crystal; symmetry; system; method; remark; result
bixbyite In2O3; Ia-3; Zn on In's site next to interstitial H, on the In site with 6 O neighbours at a mean 2.19 Å, net spin 1 μB at charge +1 and 0 μB at charge 0, in a metastable form at charge 0; HISS; -; "mass-weighted displacement ΔQ between the charge states (+1/0) 3.49 amu^½ Å; largest displacement of an atom between the charge states (+1/0) 0.28 Å"
interstitial H near the interface of Al2O3 on 4H-SiC(0001); -; 5.1 Å into the 4H-SiC from interface 2, the C face, (000-1), of 4H-SiC against Al2O3, bonded to 1 C + 1 Si at charge +1, bonded to 3 Si at charge -1; hybrid DFT (HSE06); "one site in one model; this method missed its lab check; includes rebonding"; mass-weighted displacement ΔQ between the charge states (+1/-1) 2.5 amu^½ Å
gallium nitride (GaN); -; V_Ga-F_i, overall spin moment 1 μB when the defect charge is -1, 0 μB when it is -2; hybrid DFT (HSE06); -; "mass-weighted displacement ΔQ between the charge states (-1/-2) 1.98 amu^½ Å; largest displacement of an atom between the charge states (-1/-2) 0.23 Å"
baddeleyite-type hafnium oxide; -; C_O-Si_Hf, O site in a shell of 3 Hf, mean radius 2.08 Å, charge states +3 and +2 with net moments of 1 μB and 0 μB respectively; DFT (r2SCAN); it has rearranged away from the named sites; "mass-weighted displacement ΔQ between the charge states (+3/+2) 2.64 amu^½ Å; largest displacement of an atom between the charge states (+3/+2) 0.26 Å"
β-gallium oxide; -; Hf_Ga-V_Ga, Ga sites: CN = 4 to O, d_avg = 1.84 Å, and CN = 4 to O, d_avg = 1.84 Å, M = 2 μB (q = +2), 1 μB (q = +1); DFT (r2SCAN); "the spin is unsure; one charge is never the lowest (negative U); the pair isn't bound at some charges"; "mass-weighted displacement ΔQ between the charge states (+2/+1) 6.73 amu^½ Å; largest displacement of an atom between the charge states (+2/+1) 0.64 Å"
interstitial O near the interface of SiO2 on Si(001) (model 2); -; 5.7 Å into the amorphous SiO2 from interface 2, bonded to 1 O + 1 Si at charge 0, bonded to 2 Si at charge -2; hybrid DFT (HSE06); "one site in one model; a metastable level; this method missed its lab check; includes rebonding"; mass-weighted displacement ΔQ between the charge states (0/-1) 13.3 amu^½ Å
rutile SnO2; P42/mnm; Mo on Sn's site, net spin 0 μB at charge +2 and 1 μB at charge +1; HISS; -; "mass-weighted displacement ΔQ between the charge states (+2/+1) 2.07 amu^½ Å; largest displacement of an atom between the charge states (+2/+1) 0.12 Å"
Ga_Si defect near the interface between amorphous SiO2 and the amorphous InGaZnO4 beneath it; -; 1.0 Å from interface 2 in a-SiO2, coordinated by 4 O; hybrid DFT (HSE06); "one site in one model; a metastable level; involves a charge at which the stack's own anions bond to each other; this method missed its lab check; includes rebonding"; mass-weighted displacement ΔQ between the charge states (+1/0) 10.6 amu^½ Å